Computed values

| compound | space group | system | theory | remark | result |
|---|---|---|---|---|---|
| Ag3Cu4Al3 | P3m1 | (0001) in-plane biaxial strain of +4.5% | r2SCAN meta-GGA | doubtful | energy difference ΔE with respect to the unstrained lattice 28.18 meV per atom |
| Hf2ZrMoN4 | P3m1 | (0001) in-plane biaxial strain of -1% | PET-OMat-S (machine-learned potential) | - | energy difference ΔE with respect to the unstrained lattice 2.660 meV per atom; average of the two in-plane principal stresses (tension taken as positive) -3.676 GPa |
| WSiC2 | P3m1 | (0001) in-plane biaxial strain of +1.5% | MACE-MPA-0 (machine-learned potential) | - | energy difference ΔE with respect to the unstrained lattice 5.760 meV per atom; average of the two in-plane principal stresses (tension taken as positive) 5.114 GPa |
| AlB5N6 | P-62m | uniaxial strain ε = +3% along [1-100] | PET-MAD-S 1.6+D3(BJ) (machine-learned potential) | - | energy difference ΔE with respect to the unstrained lattice 17.37 meV per atom; σ_uniaxial (tensile > 0) 19.33 GPa |
| InGaZnO4 | R3m | under biaxial strain of +1.5% in the (0001) plane, other dimensions fixed | PET-OMAD-S+D3(BJ) (machine-learned potential) | - | energy difference ΔE with respect to the unstrained lattice 6.209 meV per atom; average of the two in-plane principal stresses (tension taken as positive) 5.517 GPa |
| cubic perovskite RbZnF3 | Pm-3m | +1% biaxial strain in the (111) plane | DFT (PBE) | - | energy difference ΔE with respect to the unstrained lattice 1.118 meV per atom; average of the two in-plane principal stresses (tension taken as positive) 1.232 GPa |
| TaNbC2 | P-6m2 | under biaxial strain of +1.6% in the (0001) plane, other dimensions fixed | SevenNet-l3i5 (machine-learned potential) | - | energy difference ΔE with respect to the unstrained lattice 10.83 meV per atom; average of the two in-plane principal stresses (tension taken as positive) 7.762 GPa |
| ferroelectric LiNbO3 | R3c | under biaxial strain of +2.4% in the (10-10) plane, other dimensions fixed | PET-OMAD-S (machine-learned potential) | - | energy difference ΔE with respect to the unstrained lattice 9.807 meV per atom; average of the two in-plane principal stresses (tension taken as positive) 5.776 GPa |
| orthorhombic ZnSiN2 | Pna21 | uniaxial strain ε = -0.75% along [100] | MACE-MPA-0+D3(BJ) (machine-learned potential) | - | energy difference ΔE with respect to the unstrained lattice 0.530 meV per atom; σ_uniaxial (tensile > 0) -2.175 GPa |
| Na2O | Fm-3m | +1.2% uniaxial strain along [111] | PET-OMat-S+D3(BJ) (machine-learned potential) | - | energy difference ΔE with respect to the unstrained lattice 0.402 meV per atom; σ_uniaxial (tensile > 0) 0.786 GPa |
| Ta2Nb2WC5 | R-3m | (0001) in-plane biaxial strain of +2% | DFT (PBEsol) | - | energy difference ΔE with respect to the unstrained lattice 15.22 meV per atom; average of the two in-plane principal stresses (tension taken as positive) 11.66 GPa |
| CuInPCl | I212121 | (001) in-plane biaxial strain of -1% | DFT (PBEsol) | - | energy difference ΔE with respect to the unstrained lattice 1.108 meV per atom |
| Al4P3As | Amm2 | -1.2% uniaxial strain along [010] | PET-OMAD-S+D3(BJ) (machine-learned potential) | - | energy difference ΔE with respect to the unstrained lattice 1.112 meV per atom; σ_uniaxial (tensile > 0) -1.390 GPa |
| hexagonal La2O3 | P-3m1 | +1% uniaxial strain along [1-100] | PET-MAD-S 1.6 (machine-learned potential) | - | energy difference ΔE with respect to the unstrained lattice 0.254 meV per atom; σ_uniaxial (tensile > 0) 0.523 GPa |
| Ge3Si | P-4m2 | -1% biaxial strain in the (100) plane | DFT-LDA | - | energy difference ΔE with respect to the unstrained lattice 2.501 meV per atom; average of the two in-plane principal stresses (tension taken as positive) -1.914 GPa |
| NiAs-type MoN | P63/mmc | uniaxial ε_[0001] = +2.25%, ε⊥ = 0 | DFT-LDA | doubtful | energy difference ΔE with respect to the unstrained lattice 12.72 meV per atom |